Simulation summary

At the r2SCAN+rVV10 level, GeSbSe glass (atomic ratio Ge:Sb:Se = 6:24:70) (remark: a learned potential made the glass; this method failed its lab check; its conductivities tend to be low) shows an AF thermal conductivity at 300 K of 0.147 W/m·K and a thermal diffusivity at 300 K of 0.113 mm²/s.
At the r2SCAN+rVV10 level, SbTe glass (atomic ratio Sb:Te = 35:65) (remark: a learned potential made the glass; this method failed its lab check; its conductivities tend to be low) shows an AF thermal conductivity at 300 K of 0.164 W/m·K and a thermal diffusivity at 300 K of 0.142 mm²/s.
At the r2SCAN+rVV10 level, Al20P8.6Si4.6La2.5O64.3 glass (remark: a learned potential made the glass; this method failed its lab check; its conductivities tend to be low) shows an AF thermal conductivity at 300 K of 0.916 W/m·K and a thermal diffusivity at 300 K of 0.440 mm²/s.
According to r2SCAN+rVV10, Si20.4Al13.8Ca2.2O63.6 glass (remark: a learned potential made the glass; this method failed its lab check; its conductivities tend to be low) has an AF thermal conductivity at 300 K of 0.914 W/m·K and a thermal diffusivity at 300 K of 0.497 mm²/s.
According to r2SCAN+rVV10, SiBN:H glass (30 at.% Si, 42 at.% B, 21 at.% N and 7 at.% H, 2.657 g/cc) (remark: a learned potential made the glass; this method failed its lab check; its conductivities tend to be low) has an AF thermal conductivity at 300 K of 1.06 W/m·K and a thermal diffusivity at 300 K of 0.471 mm²/s.
At the r2SCAN+rVV10 level, AsSbTeSe glass (atomic ratio As:Sb:Te:Se = 35:31:13:21) (remark: a learned potential made the glass; this method failed its lab check; its conductivities tend to be low) shows an AF thermal conductivity at 300 K of 0.153 W/m·K and a thermal diffusivity at 300 K of 0.116 mm²/s.
According to r2SCAN+rVV10, amorphous In57Zn43 oxide (remark: a learned potential made the glass; this method failed its lab check; its conductivities tend to be low) has an AF thermal conductivity at 300 K of 0.789 W/m·K and a thermal diffusivity at 300 K of 0.306 mm²/s.
At the r2SCAN+rVV10 level, amorphous Sn54Zn23Zr14W9 oxide (remark: a learned potential made the glass; this method failed its lab check; its conductivities tend to be low) shows an AF thermal conductivity at 300 K of 0.766 W/m·K and a thermal diffusivity at 300 K of 0.313 mm²/s.
According to r2SCAN+rVV10, amorphous Si84Mg10P6 oxide (remark: a learned potential made the glass; this method failed its lab check; its conductivities tend to be low) has an AF thermal conductivity at 300 K of 0.874 W/m·K and a thermal diffusivity at 300 K of 0.507 mm²/s.
At the r2SCAN+rVV10 level, SiNOH glass (atomic ratio Si:N:O:H = 30:14:10:46, 1.978 g/cc) (remark: a learned potential made the glass; this method failed its lab check; its conductivities tend to be low) shows an AF thermal conductivity at 300 K of 0.550 W/m·K and a thermal diffusivity at 300 K of 0.298 mm²/s.
At the r2SCAN+rVV10 level, In28.1Sn9.9O62 glass (remark: a learned potential made the glass; this method failed its lab check; its conductivities tend to be low) shows an AF thermal conductivity at 300 K of 0.775 W/m·K and a thermal diffusivity at 300 K of 0.314 mm²/s.
According to r2SCAN+rVV10, GaGeAsSe glass (atomic ratio Ga:Ge:As:Se = 12:26:31:31) (remark: a learned potential made the glass; this method failed its lab check; its conductivities tend to be low) has an AF thermal conductivity at 300 K of 0.207 W/m·K and a thermal diffusivity at 300 K of 0.137 mm²/s.
According to r2SCAN+rVV10, SiC4 glass (3.101 g/cc) (remark: a learned potential made the glass; the glass is under strong stress; this method failed its lab check; its conductivities tend to be low) has an AF thermal conductivity at 300 K of 1.44 W/m·K and a thermal diffusivity at 300 K of 0.659 mm²/s.
At the r2SCAN+rVV10 level, Zn15.4Ge10.6W7.3Ga3.3O63.4 glass (remark: a learned potential made the glass; this method failed its lab check; its conductivities tend to be low) shows an AF thermal conductivity at 300 K of 0.609 W/m·K and a thermal diffusivity at 300 K of 0.266 mm²/s.
At the r2SCAN+rVV10 level, Hf22.3Si8.7Zr2.3O66.7 glass (remark: a learned potential made the glass; this method failed its lab check; its conductivities tend to be low) shows an AF thermal conductivity at 300 K of 0.696 W/m·K and a thermal diffusivity at 300 K of 0.300 mm²/s.
According to r2SCAN+rVV10, Al22B18O60 glass (remark: a learned potential made the glass; this method failed its lab check; its conductivities tend to be low) has an AF thermal conductivity at 300 K of 1.02 W/m·K and a thermal diffusivity at 300 K of 0.466 mm²/s.